{"compound": "hexagonal AgHfZn", "space_group": "P-6m2", "system": "(11-20) slab, t_film = 4.5 Å", "method": "DFT-r2SCAN", "D(E) averaged from about 0.2 eV below to about 0.2 eV above EF [states/eV per atom]": 0.675}
{"compound": "UB2O6", "system": "neutral O vacancy (next to 1 U) in a sheet, 27-atom cell, from the pure elements", "method": "MACE-MPA-0 (machine-learned potential)", "formation energy [eV]": 3.3}
{"compound": "orthorhombic Br4CdNa2", "space_group": "Cmmm", "system": "neutral Cd-on-Na antisite defect, 28-atom supercell, referenced to the pure elements", "method": "PET-MAD-S 1.6 (machine-learned potential)", "formation energy [eV]": 2.3}
{"compound": "monoclinic CuLi5O4", "space_group": "C2/m", "system": "Cu-site Cd, 1 in every 7 substituted", "method": "DFT (LDA)", "total spin magnetic moment of the cell [μ_B]": 0.999, "maximum local spin moment [μ_B]": 0.153}